Simulation summary

Within DFT-r2SCAN, a substitutional vanadium impurity at the silicon site in alpha-quartz silica (P3_221) (M_tot = 0 μ_B at q = +1, M_tot = 1 μ_B at q = 0) is found to have a mass-weighted displacement ΔQ between the charge states (+1/0) of 1.75 amu^½ Å and a largest displacement of an atom between the charge states (+1/0) of 0.18 Å.
Within DFT-HSE06, O_i point defect near the interface of a-HfO2 on a-SiO2 (2.2 Å into the amorphous SiO2 from interface 2, bonded to 1 O + 1 Si at charge 0, bonded to 1 Hf + 1 Si at charge -2) (remark: one site in one model; a metastable level; includes a wider rearrangement of the stack; the defect moves or rebonds away from this site; not converged with the cell's size; this method missed its lab check; includes rebonding) is found to have a mass-weighted displacement ΔQ between the charge states (0/-1) of 26.3 amu^½ Å.
Within DD-r2SCAN, a zinc antisite on the indium site in IGZO (P2/m) (ordered cation arrangement, at the In site with 6 O nearest neighbours, mean distance 2.19 Å, net magnetization 1 μB in charge state 0 and 0 μB in charge state -1, metastable structure in charge state -1) is found to have a mass-weighted displacement ΔQ between the charge states (0/-1) of 3.66 amu^½ Å and a largest displacement of an atom between the charge states (0/-1) of 0.23 Å.
In on Hf's site next to a vacancy of O in monoclinic HfO2 (P21/c) (on the O site with 3 Hf neighbours at a mean 2.08 Å, net spin 0 μB at charge -1 and 1 μB at charge -2) was studied in DFT-HSE06, where its mass-weighted displacement ΔQ between the charge states (-1/-2) equals 2.35 amu^½ Å and its largest displacement of an atom between the charge states (-1/-2) equals 0.14 Å.
Within DD-r2SCAN, a vacancy–silicon defect pair (V_N–Si_N) in beta-silicon nitride (first N site 3-coordinate by Si, mean 1.73 Å, second N site 3-coordinate by Si, mean 1.74 Å, spin-only moments 1 μB (charge +3) and 0 μB (charge +2)) (remark: the pair isn't bound at some charges) is found to have a mass-weighted displacement ΔQ between the charge states (+3/+2) of 1.32 amu^½ Å and a largest displacement of an atom between the charge states (+3/+2) of 0.15 Å.
Within HISS, a vacancy–yttrium defect pair (V_Al–Y_Al) in aluminum nitride (net magnetization 1 μB (q = -2), 0 μB (q = -3), metastable geometry for q = -2) is found to have a mass-weighted displacement ΔQ between the charge states (-2/-3) of 2.00 amu^½ Å and a largest displacement of an atom between the charge states (-2/-3) of 0.25 Å.
Within DD-r2SCAN, a substitutional sulfur impurity at the oxygen site in monoclinic zirconia (P2_1/c) (oxygen site having 3 zirconium neighbours, mean distance 2.09 Å, excess of spin-up over spin-down worth 0 μB at charge +2 and 1 μB at charge +1) (remark: it has rearranged away from the named sites; one charge is never the lowest (negative U)) is found to have a mass-weighted displacement ΔQ between the charge states (+2/+1) of 3.78 amu^½ Å and a largest displacement of an atom between the charge states (+2/+1) of 0.40 Å.
S on C's site in 4H-SiC (P63mc) (on the hexagonal site of C, net spin 0 μB at charge +2 and 1 μB at charge +1) was studied in DD-r2SCAN, where its mass-weighted displacement ΔQ between the charge states (+2/+1) equals 1.38 amu^½ Å and its largest displacement of an atom between the charge states (+2/+1) equals 0.22 Å.